Calculated properties

Within r²SCAN+rVV10, a freestanding (011)-oriented Hf<sub>0.5</sub>Zr<sub>0.5</sub>O<sub>2</sub> thin film 8 cation layers thick, cut from the ferroelectric orthorhombic Pca2_1 phase (polar axis c, Hf and Zr in alternate planes, at -3% biaxial strain, bare, faces named by its polarization as cut) (remark: not checked against measurements; the film left that phase as it relaxed, and what it became depends on the search) is found to have a spacing between cation layers 1 and 2 (counted from the polarization's positive face) of 1.231 Å, a spacing between cation layers 2 and 3 (counted from the polarization's positive face) of 2.491 Å, a spacing between cation layers 3 and 4 (counted from the polarization's positive face) of 1.373 Å, a spacing between cation layers 4 and 5 (counted from the polarization's positive face) of 2.393 Å, a spacing between cation layers 5 and 6 (counted from the polarization's positive face) of 1.373 Å and a spacing between cation layers 6 and 7 (counted from the polarization's positive face) of 2.492 Å. a free-standing (110) film of 8 cation layers cut from monoclinic (P21/c) ZrO2 (with 3 NH3 taken up on each face per 39 Å² cell) was studied in r²SCAN+rVV10 (remark: not checked against measurements), where its spacing between cation layers 1 and 2 (counted from the surface, mean of both faces) equals 1.447 Å, its spacing between cation layers 2 and 3 (counted from the surface, mean of both faces) equals 2.158 Å, its spacing between cation layers 3 and 4 (counted from the surface, mean of both faces) equals 1.499 Å and its spacing between cation layers 4 and 5 (counted from the surface, mean of both faces) equals 2.136 Å. Within r²SCAN+rVV10, a free-standing (-111) film of 8 cation layers cut from monoclinic (P21/c) HfO2 (with 4 × (O replaced by 2 F) on each face per 44 Å² cell) (remark: not checked against measurements) is found to have a spacing between cation layers 1 and 2 (counted from the surface, mean of both faces) of 3.307 Å, a spacing between cation layers 2 and 3 (counted from the surface, mean of both faces) of 3.136 Å, a spacing between cation layers 3 and 4 (counted from the surface, mean of both faces) of 3.138 Å and a spacing between cation layers 4 and 5 (counted from the surface, mean of both faces) of 3.136 Å. an unsupported slab model of β-Ga<sub>2</sub>O<sub>3</sub>(-201) built from 4 cation layers of the C2/m crystal (Miller indices referred to a 12.2 × 3.0 × 5.8 Å cell, clean surface) was studied in r²SCAN+rVV10 (remark: not checked against measurements; the film left that phase as it relaxed, and what it became depends on the search), where its spacing between cation layers 1 and 2 (counted from the surface, mean of both faces) equals 1.352 Å and its spacing between cation layers 2 and 3 (counted from the surface, mean of both faces) equals 3.230 Å. a free-standing (100) film of 6 cation layers cut from body-centred tetragonal (P42/mnm) ZnO (Miller indices referred to a 5.5 × 5.5 × 3.3 Å cell, clean surface) was studied in r²SCAN+rVV10 (remark: not checked against measurements), where its spacing between cation layers 1 and 2 (counted from the surface, mean of both faces) equals 2.620 Å, its spacing between cation layers 2 and 3 (counted from the surface, mean of both faces) equals 2.716 Å and its spacing between cation layers 3 and 4 (counted from the surface, mean of both faces) equals 2.733 Å. Within r²SCAN+rVV10, a freestanding corundum-type Al<sub>2</sub>O<sub>3</sub> (α phase, R-3c) nanosheet with (0001) faces and a thickness of 8 cation layers (indexed in a 4.8 × 4.8 × 13.0 Å basis, double-sided H<sub>2</sub>O adsorption, 3 per side per 20 Å² cell) (remark: not checked against measurements) is found to have a spacing between cation layers 1 and 2 (counted from the surface, mean of both faces) of 2.092 Å, a spacing between cation layers 2 and 3 (counted from the surface, mean of both faces) of 2.227 Å, a spacing between cation layers 3 and 4 (counted from the surface, mean of both faces) of 2.153 Å and a spacing between cation layers 4 and 5 (counted from the surface, mean of both faces) of 2.159 Å. Within r²SCAN+rVV10, a free-standing (210) film of 6 cation layers cut from brookite (Pbca) TiO2 (indexed on a 9.2 × 5.4 × 5.1 Å cell, bare) (remark: not checked against measurements) is found to have a spacing between cation layers 1 and 2 (counted from the surface, mean of both faces) of 3.500 Å, a spacing between cation layers 2 and 3 (counted from the surface, mean of both faces) of 3.487 Å and a spacing between cation layers 3 and 4 (counted from the surface, mean of both faces) of 3.488 Å. a free-standing (01-11) film of 2 cation layers cut from hexagonal (P-3m1) La2O3 (Miller indices referred to a 3.9 × 3.9 × 6.1 Å cell, clean surface) was studied in r²SCAN+rVV10 (remark: not checked against measurements), where its spacing between cation layers 1 and 2 (counted from the surface, mean of both faces) equals 2.897 Å.